gas-phase reaction MoCp2 + Si(OOH)(OSiH3)3 → MoH(OOSi(OSiH3)3)Cp2, second reactant: a molecular model of a hydroperoxide; surface modeled: silica / ωB97X-D3(BJ) / Hirshfeld atomic charge q(Mo) in the product 0.48 e
bimolecular gas-phase insertion step SiCl₂ + MoBr₄ → Mo(SiBrCl₂)Br₃ / ωB97X-D3(BJ) / Hirshfeld atomic charge q(Mo) in the product 0.41 e / Hirshfeld atomic charge q(Si) in the product 0.15 e